First-principles data

gas-phase ion-pair formation e⁻ + WF5(SMe) → WF4(SMe)⁺ + F⁻ + e⁻ by ωB97M-V//ωB97X-D3(BJ) (remark: not checked against measurements) -> thermochemical threshold energy at 0 K 9.27 eV
amorphous In-Ga-Zn oxide (In:Ga:Zn = 2:1:1), Zn atom (bonded to 4 O; to 5 O without the defect; 2.11 Å from the defect) at interstitial H (charge -1; as a hydroxyl; nearest metals Zn at 2.1 Å, Zn at 2.3 Å, Ga at 2.3 Å, In at 2.7 Å and In at 3.0 Å) by DFT-r2SCAN (remark: such values missed their lab check; a learned potential made the glass; it may ionize in a larger cell; metals trap two of the electrons, and in HSE06 such forms are almost never as stable as charge +1) -> quadrupole coupling C_Q of ⁶⁷Zn 21.9 MHz, field-gradient asymmetry η 0.79